Computed values

| Compound | Symmetry | System | Method | Remark | Result |
|---|---|---|---|---|---|
| Pt<sub>5</sub>IrSi<sub>3</sub> | Amm2 | - | PET-OMat-S (machine-learned potential) | - | ΔH<sub>f</sub> -0.6 eV atom⁻¹ |
| BaScAgS<sub>2</sub>Se | Cmcm | at 3 GPa | DFT-PBEsol | - | average volume per atom 22 Å³/atom |
| RbNa<sub>2</sub>CuO<sub>2</sub> | I4mm | - | DFT-PBEsol | - | lowest optical-branch frequency at the BZ center (negative for an imaginary mode) 68.04 cm⁻¹; relative permittivity ε<sub>r</sub> (electronic contribution, averaged over directions) 3.498; orientation-averaged phonon thermal conductivity at 300 K 1.351 W/m-K; phonon thermal conductivity perpendicular to the c-axis at 300 K 1.552 W/m-K; κ<sub>L</sub>,c(300 K) 0.951 W/m-K; isotropic average of the lattice thermal conductivity tensor at 300 K in the absence of isotopic disorder 1.353 W/m-K |
| SnGeSi<sub>6</sub> | Pmm2 | +3% shear strain between [010] and [001] | PBE0 | - | calculated energy band gap 1.4 eV |
| MgHgO<sub>2</sub> | R-3m | at 4 GPa | hybrid DFT (HSE06) | - | unit cell dimension a 3.161 Å; c-axis lattice parameter 17.99 Å; crystallographic density D<sub>x</sub> 8.220 g/cm³; mean NN distance 2.003 Å; ΔV/V<sub>0</sub> -3.835 % |
| Ru<sub>3</sub>Mo<sub>3</sub>Al<sub>2</sub> | R32 | - | DFT (r2SCAN) | - | crystallographic density D<sub>x</sub> 9.229 g/cm³; mean NN distance 2.496 Å; unit cell dimension a 6.913 Å; c-axis lattice parameter 8.413 Å; avg. NN distance at the Ru site (14 neighbors) 2.838 Å |
| GaAlAsBi | P3m1 | - | PET-OMAD-S (machine-learned potential) | without LO-TO splitting | top zone-centre optical mode 337 cm⁻¹ |
| Pb<sub>2</sub>SSe | I4<sub>1</sub>/amd | - | AM05 | - | average volume per atom 27 Å³/atom |
| L12 CrNi<sub>3</sub> | - | - | WC | - | magnetic moment 0.5 μB per atom |
| HfZrZnAg | P4mm | - | PET-MAD-S 1.6 (machine-learned potential) | doubtful: it relaxed to a cell whose proportions differ from the given one's by over 8%; without LO-TO splitting | top zone-centre optical mode 187 cm⁻¹ |
| WMoIrCo | Pmmm | - | DFT-PBEsol | without LO-TO splitting | top zone-centre optical mode 230 cm⁻¹ |
| Ta<sub>2</sub>Os | P-3m1 | - | DFT-PBEsol | - | average volume per atom 16 Å³/atom |
| CdMgTe<sub>2</sub> | P4/mmm | - | DFT (LDA) | without LO-TO splitting | top zone-centre optical mode 165 cm⁻¹ |
| Zr<sub>8</sub>Pt<sub>2</sub>AgAu | I4/mmm | - | EAM (force field) | - | average volume per atom 21 Å³/atom |
| MgCdSi<sub>2</sub>Sb<sub>2</sub>P<sub>2</sub> | C2 | - | PBEsol+D3(BJ) | - | directionally averaged hole effective mass (harmonic mean) 0.208 m_e; ΔE<sub>mix</sub> vs. I-4 MgCdSi<sub>2</sub>P<sub>4</sub> and I-4 MgCdSi<sub>2</sub>Sb<sub>4</sub> 42.16 meV/atom |
| In<sub>2</sub>Ga<sub>2</sub>S<sub>3</sub>Te | Cm | - | HSE06+D3(BJ) | - | bulk elastic modulus 36 GPa |